| Crystal | Functional | Remark | Result |
|---|---|---|---|
| (Cd, Te)-codoped InSe (10^17.28 and 10^20.5 cm⁻³, respectively) grown at 650 °C and an anion share of 0.71 | HSE06 defect energies in mass action | - | log₁₀ of the hole density in cm⁻³ 16.66; log10(compensating charge concentration [cm^-3]) 16.48; log₁₀(solubility/cm⁻³) 17.49; supersaturation Δμ -0.0587 eV |
| crystal of GaP with zinc doping of 10^19.45 per cm³, thermally annealed at 550 °C following 845 °C growth at anion share 0.5 under hydrogen at 10^0 bar | Our DFT code (r²SCAN) | - | log₁₀ of the hole density in cm⁻³ 19.45; acceptor binding energy 0.0431 eV; supersaturation Δμ -0.301 eV |
| BP with Be impurities at 10^18 cm⁻³, grown at 1100 °C under conditions corresponding to 0.7 on a scale from anion-poor (0) to anion-rich (1) | Our DFT code (r²SCAN) | - | log₁₀ of the hole density in cm⁻³ 17.82; acceptor binding energy 0.0727 eV; supersaturation Δμ -0.289 eV |
| crystal of SnO with sodium doping of 10^19.9 per cm³, thermally annealed at 275 °C following 700 °C growth at anion share 1 under hydrogen at 10^−2.5 bar | VASP (PBEsol) | hydrogen from H2 or its compound with the anion, whichever gives it the lower chemical potential | log₁₀ of the hole density in cm⁻³ 19.95; acceptor binding energy 0.0606 eV; log10(compensating charge concentration [cm^-3]) 15.63; supersaturation Δμ 0.0941 eV |
| zinc-doped InAs containing 47 mol% GaAs, with a dopant concentration of 10^16.1 cm⁻³, after growth in 10^−1 bar of hydrogen at 900 °C and anion share 0.2 followed by annealing at 400 °C | Our DFT code (r²SCAN) | - | log₁₀ of the hole density in cm⁻³ 16.29; acceptor binding energy 0.0188 eV; log₁₀(solubility/cm⁻³) 20.29; supersaturation Δμ -1.33 eV |
| MoSe2, doped with 10^20.7 cm⁻³ Nb, grown at 1100 °C with anion share 0.72 | HSE06 defect energies in mass action | - | log₁₀ of the hole density in cm⁻³ 20.70; log₁₀(solubility/cm⁻³) 20.94; supersaturation Δμ -0.164 eV |
| 4H polytype of SiC containing 10^20.2 Al dopant atoms/cm³ after 2150 °C growth in a 10^−1 bar hydrogen ambient with anion share 1 followed by annealing at 1200 °C | Our DFT code (r²SCAN) | hydrogen from H2 or its compound with the anion, whichever gives it the lower chemical potential | log₁₀ of the hole density in cm⁻³ 19.77; log10(compensating charge concentration [cm^-3]) 15.71; supersaturation Δμ -0.431 eV |
| GaP with Be impurities at 10^19 cm⁻³, grown at 1000 °C under conditions corresponding to 0.58 on a scale from anion-poor (0) to anion-rich (1) | Our DFT code (r²SCAN) | - | log₁₀ of the hole density in cm⁻³ 19.00; acceptor binding energy 0.0392 eV; supersaturation Δμ -0.585 eV |
| silicon containing 10^20.25 boron atoms per cm³ and grown at 900 °C | VASP (PBEsol) | - | log₁₀ of the hole density in cm⁻³ 20.25; supersaturation Δμ 0.189 eV |
| Ge, doped with 10^20.3 cm⁻³ Ga, grown at 700 °C | VASP (PBEsol with hybrid band edges) | - | log₁₀ of the hole density in cm⁻³ 20.30; log₁₀(solubility/cm⁻³) 20.49 |
| CuI with Se impurities at 10^16 cm⁻³, grown at 350 °C under conditions corresponding to 1 on a scale from anion-poor (0) to anion-rich (1) | VASP (PBEsol with hybrid band edges) | - | log₁₀ of the hole density in cm⁻³ 19.48; log₁₀(solubility/cm⁻³) 17.35; supersaturation Δμ -0.0850 eV |
| GaAs, doped with 10^20.4 cm⁻³ Zn, grown at 700 °C with anion share 0.5 | VASP (PBEsol with hybrid band edges) | - | log₁₀ of the hole density in cm⁻³ 19.96; acceptor binding energy 0.0223 eV; supersaturation Δμ 0.165 eV |
| GaSe, doped with 10^18 cm⁻³ Cd, grown at 900 °C with anion share 1 | HSE06 defect energies in mass action | - | log₁₀ of the hole density in cm⁻³ 16.39; log10(compensating charge concentration [cm^-3]) 15.69; supersaturation Δμ 0.247 eV |
| 4H-SiC, doped with 10^18.4 cm⁻³ Al, grown at 1625 °C with anion share 0.2 | Our DFT code (r²SCAN) | - | log₁₀ of the hole density in cm⁻³ 17.75; log10(compensating charge concentration [cm^-3]) 12.52; supersaturation Δμ -1.07 eV |
| (P, Cl)-codoped ZnTe (10^20.2 and 10^17 cm⁻³, respectively) grown at 400 °C and an anion share of 0.3 | VASP (PBEsol) | - | log₁₀ of the hole density in cm⁻³ 20.20; log10(compensating charge concentration [cm^-3]) 15.94; supersaturation Δμ 0.340 eV |
| WS2, doped with 10^19.2 cm⁻³ Nb, grown at 700 °C with anion share 0.6 | VASP (PBEsol with hybrid band edges) | - | log₁₀ of the hole density in cm⁻³ 17.96; supersaturation Δμ -0.392 eV |
| AlSb with Zn impurities at 10^18.5 cm⁻³, grown at 520 °C under conditions corresponding to 0.6 on a scale from anion-poor (0) to anion-rich (1) | Our DFT code (r²SCAN) | - | log₁₀ of the hole density in cm⁻³ 18.45; acceptor binding energy 0.0334 eV; supersaturation Δμ -0.561 eV |
| crystal of GaSb with germanium doping of 10^20.45 per cm³, thermally annealed at 350 °C following 520 °C growth at anion share 0 under hydrogen at 10^−3 bar | HSE (33% exact exchange) defect energies in mass action | - | log₁₀ of the hole density in cm⁻³ 20.36; log₁₀(solubility/cm⁻³) 20.13; supersaturation Δμ 0.142 eV |
| ZnSe, doped with 10^16 cm⁻³ Li, grown at 1000 °C with anion share 0.55 and 10^0 bar of hydrogen, annealed at 450 °C | Our DFT code (r²SCAN) | - | log₁₀ of the hole density in cm⁻³ 17.08; log10(compensating charge concentration [cm^-3]) 12.61; log₁₀(solubility/cm⁻³) 20.53; supersaturation Δμ -1.42 eV |
| SnS with Na impurities at 10^20.22 cm⁻³, grown at 700 °C under conditions corresponding to 1 on a scale from anion-poor (0) to anion-rich (1) | HSE (33% exact exchange) defect energies in mass action | - | log₁₀ of the hole density in cm⁻³ 20.23; log10(compensating charge concentration [cm^-3]) 17.43; log₁₀(solubility/cm⁻³) 20.22; supersaturation Δμ -0.000683 eV |
| GaAs, doped with 10^19.3 cm⁻³ Zn, grown at 720 °C with anion share 0.9 and 10^−1 bar of hydrogen, annealed at 550 °C | Our DFT code (r²SCAN) | - | log₁₀ of the hole density in cm⁻³ 19.30; acceptor binding energy 0.0222 eV; log10(compensating charge concentration [cm^-3]) 15.81; supersaturation Δμ -0.440 eV |
| AlAs with 40% GaAs, doped with 10^19.55 cm⁻³ Be, grown at 900 °C with anion share 0.7 | VASP (PBEsol with hybrid band edges) | - | log₁₀ of the hole density in cm⁻³ 19.40; supersaturation Δμ -0.121 eV |
| GaAs grown at 550 °C with anion share 0.3, incorporating 50% GaSb and 10^19.5 beryllium atoms per cm³ | Our DFT code (r²SCAN) | - | log₁₀ of the hole density in cm⁻³ 19.50; supersaturation Δμ -0.190 eV |
| Si_(1−x)Ge_x (x = 25%) doped with 10^19.5 cm⁻³ Ga and grown at 600 °C | HSE (25% exact exchange in Si, 33% in Ge) defect energies with mass action | - | log₁₀ of the hole density in cm⁻³ 19.50; supersaturation Δμ 0.121 eV |